Relaxed structures from a DFT study of Cd on B's site at the As core of the 30° Shockley partial in BAs (F-43m)

They can include metastable forms and reference structures, such as a clean host or a free molecule. Learned potentials proposed many of the starting structures, and made any amorphous part.

The defect in the dipole's cell (As288B287Cd, charge -1), relaxed in r2SCAN:
576
Lattice="18.0959 -16.6167 0.8433 17.1672 16.6167 -0.6945 0 0 13.5337" pbc="T T T"
As 10.552 7.96 -0.273
B 12.53 8.643 -0.173
B 24.256 8.629 -0.202
B 14.561 3.097 -0.072
As 14.523 5.176 -0.122
As 20.396 5.175 -0.093
B 16.48 5.862 -0.094
B 22.335 5.871 -0.134
As 16.462 7.935 -0.105
As 22.315 7.93 -0.141
B 18.416 8.62 -0.097
As 12.546 10.725 -0.148
As 18.419 10.69 -0.07
B 14.523 11.401 -0.083
B 20.368 11.373 -0.084
As 18.508 2.411 -0.025
B 20.442 3.108 -0.048
As 20.387 13.444 -0.022
As 14.569 13.475 -0.012
B 16.543 14.167 0.016
B 12.818 0.306 0.106
B 18.597 0.34 0.062
B 22.656 -2.403 0.22
B 10.969 -2.54 0.308
As 10.976 -0.506 0.304
As 24.709 -5.843 0.374
B 9.052 -5.317 0.422
As 9.053 -3.302 0.439
As 26.688 -3.012 0.419
As 7.086 -5.948 0.511
B 26.683 -5.123 0.467
B 5.152 -2.485 0.633
B 28.708 -2.371 0.775
As 5.131 -0.376 0.81
B 3.275 0.355 0.874
As 34.766 -0.356 0.982
B 32.852 0.351 1.024
As 3.532 2.436 1.018
B 5.544 3.116 1.083
As 28.854 -0.294 1.158
As 5.59 5.198 1.158
B 29.115 3.184 1.298
As 29.14 5.231 1.326
B 7.566 5.896 1.322
B 25.252 5.908 1.448
B 9.564 8.672 1.384
As 9.641 2.344 1.455
As 27.181 2.522 1.489
B 11.597 3.082 1.543
As 11.558 5.166 1.48
As 23.321 5.192 1.544
B 13.525 5.863 1.549
As 13.514 7.944 1.535
As 25.24 7.953 1.458
As 21.435 2.421 1.643
B 23.36 3.127 1.583
As 17.469 5.172 1.606
B 19.416 5.862 1.599
As 19.394 7.929 1.59
B 15.48 8.628 1.582
B 21.34 8.615 1.564
As 15.491 10.704 1.611
As 21.337 10.676 1.586
B 17.453 11.39 1.633
B 21.536 0.351 1.725
As 15.574 2.407 1.65
B 17.518 3.103 1.653
As 17.489 13.464 1.699
B 19.442 14.159 1.696
B 17.748 -13.476 1.849
As 8.058 -0.59 1.817
As 13.787 -0.364 1.807
As 19.606 -0.349 1.756
As 25.4 -0.291 1.751
B 9.894 0.276 1.843
B 15.706 0.336 1.778
As 15.791 -14.176 1.858
As 17.799 -11.404 1.908
B 19.761 -10.713 1.924
As 19.781 -8.638 1.948
B 15.869 -7.949 1.946
As 15.856 -5.882 1.933
B 17.801 -5.187 1.92
As 17.758 -3.116 1.869
B 13.848 -2.444 1.889
B 19.701 -2.42 1.866
B 13.917 -10.704 1.96
As 13.924 -8.644 1.978
B 21.744 -7.946 1.988
As 21.739 -5.868 1.97
B 11.963 -5.249 2.012
B 23.7 -5.165 2.031
As 11.934 -3.2 1.975
As 23.668 -3.087 1.962
B 25.62 -2.353 2.019
As 25.686 -8.635 2.14
B 10.026 -7.992 2.088
As 10.021 -5.948 2.101
B 8.065 -2.598 2.129
As 27.677 -5.847 2.204
B 6.113 -5.263 2.228
B 27.168 0.571 2.175
As 6.12 -3.212 2.272
B 29.664 -5.188 2.375
B 6.302 0.308 2.448
As 29.705 -3.109 2.452
B 31.708 -2.439 2.531
As 2.342 -0.362 2.537
B 0.437 0.349 2.574
As 31.901 -0.355 2.702
B 30.026 0.349 2.78
As 6.545 2.383 2.767
As 30.08 2.452 2.931
As 8.573 5.143 3.038
B 28.17 5.916 3.041
B 8.576 3.025 3.057
B 26.208 3.285 3.142
As 26.208 5.288 3.137
B 10.551 5.855 3.136
As 10.551 7.955 3.109
B 22.344 5.872 3.248
As 22.321 7.933 3.242
B 12.526 8.639 3.212
B 24.266 8.622 3.18
As 12.541 10.724 3.238
As 12.617 2.395 3.285
As 24.327 2.459 3.279
B 14.572 3.098 3.316
B 20.452 3.108 3.333
As 14.522 5.173 3.261
As 20.404 5.176 3.29
B 16.48 5.863 3.288
As 16.463 7.935 3.277
B 18.419 8.623 3.286
As 18.426 10.695 3.312
B 14.518 11.4 3.305
B 20.38 11.383 3.296
B 18.631 0.342 3.445
B 24.364 0.37 3.389
As 18.518 2.412 3.356
As 14.56 13.475 3.379
As 20.411 13.456 3.354
B 16.532 14.166 3.408
As 18.694 -14.177 3.533
As 16.705 -0.353 3.465
As 22.481 -0.333 3.454
B 12.745 0.324 3.469
B 14.848 -13.469 3.577
B 20.67 -13.474 3.557
As 14.883 -11.403 3.63
As 20.729 -11.402 3.62
B 16.832 -10.71 3.61
As 16.846 -8.64 3.632
B 18.799 -7.948 3.635
As 18.788 -5.876 3.62
B 14.878 -5.199 3.627
B 20.741 -5.183 3.641
As 14.839 -3.129 3.578
As 20.699 -3.112 3.583
B 10.931 -2.479 3.648
B 16.774 -2.427 3.551
B 22.643 -2.401 3.606
As 10.803 -0.405 3.556
B 22.705 -10.718 3.678
As 22.731 -8.633 3.698
B 12.954 -7.97 3.688
As 12.945 -5.917 3.681
As 11.009 -8.66 3.753
B 24.701 -7.932 3.794
As 24.709 -5.841 3.76
B 9.033 -5.255 3.808
B 26.688 -5.13 3.848
As 9.018 -3.194 3.818
As 26.702 -3.026 3.797
As 7.09 -5.939 3.895
B 5.198 -2.481 4.008
B 27.229 0.566 3.999
B 28.735 -2.389 4.137
As 5.318 -0.39 4.133
B 3.394 0.342 4.205
As 34.733 -0.356 4.399
As 28.985 -0.317 4.419
B 32.817 0.351 4.444
As 3.554 2.43 4.388
B 5.556 3.107 4.455
As 5.596 5.191 4.532
B 29.134 3.19 4.65
As 27.213 2.513 4.72
As 29.147 5.233 4.701
B 7.582 5.86 4.685
B 9.564 8.669 4.766
As 9.62 2.354 4.858
B 11.595 3.082 4.928
As 11.556 5.166 4.865
As 23.32 5.195 4.936
B 13.526 5.862 4.932
B 25.251 5.913 4.861
As 13.515 7.942 4.917
As 25.241 7.959 4.861
B 21.342 8.618 4.945
As 25.525 -0.276 5.011
As 15.583 2.411 5.029
As 21.433 2.423 5.036
B 17.525 3.104 5.033
B 23.356 3.13 4.975
As 17.472 5.174 4.988
B 19.418 5.864 4.98
As 19.396 7.931 4.972
B 15.482 8.627 4.965
As 15.495 10.702 4.992
As 21.339 10.679 4.97
B 17.459 11.391 5.014
As 13.779 -0.363 5.15
B 15.704 0.339 5.128
B 21.525 0.351 5.134
As 17.501 13.465 5.076
B 19.461 14.161 5.071
B 17.741 -13.474 5.241
As 19.608 -0.348 5.157
B 9.8 0.294 5.216
As 15.781 -14.175 5.252
As 17.794 -11.402 5.295
B 13.923 -10.708 5.34
B 19.756 -10.708 5.311
As 19.779 -8.634 5.332
B 15.872 -7.952 5.329
As 15.86 -5.885 5.317
B 17.804 -5.189 5.304
As 11.928 -3.159 5.324
As 17.762 -3.119 5.254
As 23.679 -3.071 5.339
B 13.851 -2.439 5.259
B 19.702 -2.421 5.253
As 13.931 -8.654 5.361
B 21.743 -7.941 5.372
As 21.741 -5.861 5.353
B 11.958 -5.228 5.37
B 23.704 -5.15 5.411
B 25.645 -2.339 5.383
As 25.692 -8.651 5.511
B 10.028 -7.99 5.46
As 10.024 -5.944 5.462
As 27.673 -5.846 5.589
B 6.114 -5.262 5.614
B 8.046 -2.569 5.566
As 6.116 -3.211 5.667
B 29.657 -5.184 5.764
As 29.691 -3.1 5.847
B 31.687 -2.433 5.923
As 8.04 -0.56 5.913
As 2.408 -0.361 5.885
B 0.491 0.349 5.93
B 6.232 0.333 5.871
As 31.798 -0.342 6.119
B 29.852 0.384 6.204
As 6.529 2.4 6.162
As 30.03 2.464 6.322
As 8.57 5.155 6.423
B 28.176 5.905 6.423
B 8.573 3.041 6.456
B 26.27 3.116 6.514
As 26.243 5.197 6.513
B 10.552 5.861 6.519
As 10.553 7.958 6.49
As 14.53 5.179 6.644
B 22.338 5.876 6.632
As 22.32 7.937 6.625
B 12.529 8.64 6.592
B 24.26 8.637 6.563
As 12.546 10.723 6.617
B 24.515 0.383 6.74
As 12.635 2.405 6.662
As 18.515 2.414 6.74
As 24.349 2.442 6.655
B 14.584 3.107 6.696
B 20.447 3.111 6.718
As 20.4 5.179 6.674
B 16.486 5.867 6.67
As 16.466 7.939 6.661
B 18.421 8.625 6.669
As 18.426 10.696 6.696
B 14.523 11.4 6.683
B 20.379 11.383 6.68
As 20.405 13.455 6.74
As 10.916 -0.384 6.844
As 16.694 -0.354 6.834
As 22.563 -0.333 6.818
B 12.817 0.333 6.819
B 18.614 0.341 6.82
As 14.57 13.474 6.754
B 16.544 14.167 6.782
As 18.71 -14.176 6.91
B 20.683 -13.477 6.932
B 16.77 -2.427 6.929
B 14.824 -13.474 6.967
As 14.874 -11.406 7.018
As 20.734 -11.403 6.997
B 16.827 -10.712 6.997
As 16.845 -8.641 7.018
B 18.799 -7.947 7.02
As 12.941 -5.919 7.046
As 18.79 -5.874 7.005
B 14.875 -5.2 7.005
B 20.745 -5.179 7.025
As 14.836 -3.13 6.956
As 20.706 -3.106 6.966
B 10.952 -2.481 7.014
B 22.657 -2.401 6.988
B 22.709 -10.719 7.055
As 11.003 -8.658 7.135
As 22.732 -8.633 7.076
B 12.952 -7.974 7.059
As 24.706 -5.836 7.134
B 24.701 -7.927 7.162
B 9.057 -5.304 7.18
B 26.682 -5.12 7.231
As 9.06 -3.281 7.181
As 26.687 -3.01 7.185
As 7.094 -5.937 7.276
B 5.18 -2.472 7.394
B 28.707 -2.37 7.542
As 5.239 -0.368 7.538
B 3.348 0.353 7.612
As 34.768 -0.355 7.749
B 32.853 0.352 7.792
As 3.546 2.439 7.777
B 5.549 3.121 7.848
As 28.852 -0.293 7.926
As 5.593 5.205 7.914
B 7.567 5.915 8.045
B 29.114 3.184 8.067
As 29.14 5.231 8.095
B 9.565 8.679 8.143
As 9.654 2.385 8.231
As 11.568 5.183 8.245
B 25.253 5.911 8.214
As 25.241 7.957 8.224
As 27.181 2.522 8.257
B 11.615 3.103 8.304
As 23.322 5.193 8.31
B 13.533 5.873 8.315
As 13.519 7.951 8.301
B 15.484 8.633 8.348
B 21.345 8.622 8.329
As 15.584 2.413 8.414
As 21.435 2.422 8.411
B 17.525 3.107 8.419
B 23.36 3.128 8.351
As 17.474 5.177 8.372
B 19.42 5.866 8.365
As 19.398 7.933 8.356
As 15.495 10.708 8.376
As 21.345 10.685 8.352
B 17.457 11.394 8.397
As 8.127 -0.554 8.528
As 13.817 -0.36 8.525
As 19.606 -0.348 8.523
As 25.399 -0.291 8.52
B 9.953 0.31 8.475
B 15.725 0.34 8.503
B 21.536 0.352 8.493
As 17.497 13.467 8.462
B 19.455 14.161 8.457
As 15.791 -14.175 8.626
B 17.748 -13.475 8.617
As 17.759 -3.115 8.636
B 13.856 -2.442 8.64
B 19.701 -2.42 8.633
As 17.798 -11.403 8.676
B 13.917 -10.704 8.728
B 19.76 -10.712 8.692
As 13.924 -8.644 8.745
As 19.781 -8.637 8.715
B 15.87 -7.949 8.713
As 15.856 -5.882 8.699
As 21.739 -5.867 8.737
B 11.967 -5.251 8.737
B 17.802 -5.186 8.687
As 11.94 -3.2 8.689
As 23.667 -3.086 8.729
B 21.744 -7.945 8.755
B 23.7 -5.164 8.797
B 25.62 -2.353 8.787
As 25.685 -8.623 8.878
B 10.025 -7.983 8.852
As 10.022 -5.934 8.862
B 8.08 -2.56 8.867
B 27.167 0.571 8.943
As 27.678 -5.842 8.967
B 6.122 -5.252 8.992
As 6.137 -3.197 9.036
B 29.665 -5.185 9.14
As 29.706 -3.108 9.217
B 6.374 0.328 9.21
B 31.709 -2.438 9.297
As 2.38 -0.36 9.283
B 0.462 0.349 9.325
As 31.901 -0.354 9.468
B 30.026 0.35 9.546
As 6.559 2.413 9.53
As 30.08 2.452 9.698
B 8.558 3.169 9.765
As 8.557 5.228 9.755
B 28.169 5.921 9.807
B 26.208 3.287 9.909
As 26.208 5.29 9.903
B 10.558 5.886 9.894
As 10.558 7.974 9.871
B 24.268 8.626 9.945
As 11 -0.482 10.047
As 12.622 2.407 10.045
As 24.326 2.459 10.046
As 14.529 5.183 10.029
B 22.343 5.873 10.014
As 16.466 7.94 10.044
As 22.321 7.934 10.008
B 12.533 8.652 9.977
As 12.546 10.733 10.003
As 18.515 2.413 10.125
B 14.574 3.107 10.081
B 20.451 3.108 10.101
As 20.403 5.176 10.057
B 16.484 5.867 10.053
B 18.421 8.625 10.052
As 18.427 10.697 10.077
B 14.522 11.405 10.071
B 20.38 11.382 10.062
As 14.564 13.479 10.144
As 20.414 13.456 10.119
As 16.688 -0.353 10.225
As 22.478 -0.334 10.224
B 12.833 0.329 10.176
B 18.619 0.342 10.209
B 24.362 0.37 10.158
B 16.538 14.169 10.171
As 18.701 -14.177 10.296
B 14.848 -13.467 10.345
B 20.677 -13.477 10.32
As 14.834 -3.126 10.342
B 16.769 -2.425 10.314
As 14.882 -11.4 10.399
As 20.733 -11.403 10.384
B 16.832 -10.709 10.378
B 22.709 -10.719 10.443
As 16.845 -8.639 10.4
B 12.95 -7.959 10.45
B 18.799 -7.947 10.403
As 12.938 -5.901 10.436
As 18.787 -5.875 10.389
B 14.875 -5.195 10.39
B 20.74 -5.183 10.409
As 20.697 -3.111 10.352
B 10.97 -2.51 10.359
B 22.642 -2.403 10.375
As 11.007 -8.653 10.518
As 22.733 -8.634 10.463
As 24.711 -5.844 10.523
B 24.704 -7.937 10.552
B 9.031 -5.225 10.572
B 26.689 -5.13 10.613
As 9.023 -3.148 10.587
As 26.702 -3.026 10.563
As 7.091 -5.934 10.661
B 5.203 -2.487 10.775
B 27.228 0.567 10.767
B 28.736 -2.388 10.903
As 5.333 -0.396 10.898
B 3.406 0.34 10.961
As 34.744 -0.355 11.155
As 28.985 -0.317 11.186
B 32.824 0.351 11.203
As 3.558 2.428 11.151
B 5.555 3.107 11.225
As 5.599 5.193 11.299
B 29.134 3.192 11.416
B 7.578 5.877 11.449
As 27.213 2.514 11.487
As 9.569 2.712 11.514
As 29.146 5.236 11.467
B 9.565 8.673 11.533
As 11.589 5.217 11.63
B 25.25 5.914 11.627
As 25.24 7.961 11.627
B 23.354 3.13 11.742
B 11.601 3.157 11.67
As 23.319 5.195 11.703
B 13.545 5.898 11.7
B 19.413 5.858 11.748
As 19.389 7.923 11.739
As 13.528 7.964 11.685
B 15.49 8.64 11.732
B 21.332 8.605 11.713
As 21.323 10.66 11.738
As 25.525 -0.277 11.779
As 15.572 2.408 11.798
As 21.43 2.422 11.803
B 17.517 3.101 11.802
As 17.467 5.17 11.755
As 15.5 10.71 11.759
B 17.461 11.394 11.78
As 17.502 13.466 11.842
B 19.459 14.161 11.837
As 13.763 -0.368 11.926
As 19.594 -0.349 11.927
Cd 9.703 0.34 11.878
B 15.687 0.335 11.901
B 21.516 0.35 11.902
As 15.784 -14.175 12.016
B 17.744 -13.474 12.005
As 17.755 -3.115 12.022
B 13.849 -2.439 12.027
B 19.697 -2.42 12.02
As 17.797 -11.403 12.061
B 13.92 -10.7 12.107
B 19.76 -10.71 12.076
As 13.925 -8.641 12.128
As 19.781 -8.635 12.099
B 15.87 -7.947 12.097
B 21.746 -7.943 12.139
As 15.854 -5.88 12.084
As 21.742 -5.863 12.12
B 11.955 -5.217 12.135
B 17.799 -5.186 12.072
As 11.925 -3.151 12.092
As 23.681 -3.075 12.107
B 25.646 -2.341 12.15
B 10.025 -7.981 12.224
As 10.02 -5.932 12.227
B 23.707 -5.158 12.179
As 25.691 -8.644 12.279
As 27.675 -5.845 12.357
B 6.091 -5.294 12.381
As 6.084 -3.259 12.439
B 7.992 -2.613 12.383
B 29.658 -5.182 12.531
As 29.693 -3.098 12.614
As 2.401 -0.361 12.648
B 31.69 -2.432 12.689
B 0.487 0.349 12.69
B 6.097 0.316 12.702
As 7.791 -0.668 12.902
As 31.803 -0.341 12.882
As 6.511 2.386 12.934
B 29.855 0.384 12.968
As 30.031 2.464 13.087
B 8.543 3.101 13.211
As 8.548 5.186 13.22
B 28.175 5.907 13.188
B 26.269 3.117 13.28
As 26.243 5.199 13.279
B 10.549 5.864 13.29
As 12.604 2.389 13.426
As 24.349 2.441 13.421
B 24.513 0.383 13.505
As 16.67 -0.355 13.616
As 22.561 -0.334 13.584
As 18.71 -14.177 13.675
B 14.825 -13.473 13.732
B 20.683 -13.48 13.698
As 14.828 -3.126 13.729
As 20.704 -3.106 13.732
B 16.762 -2.427 13.701
As 14.874 -11.403 13.783
As 20.737 -11.405 13.764
B 16.828 -10.712 13.762
B 22.712 -10.722 13.825
As 16.844 -8.64 13.783
As 22.734 -8.636 13.846
B 12.946 -7.961 13.832
B 18.799 -7.947 13.786
As 12.932 -5.901 13.824
As 18.789 -5.874 13.771
B 14.87 -5.196 13.776
B 20.744 -5.18 13.791
As 11.001 -8.654 13.9
B 24.704 -7.938 13.94
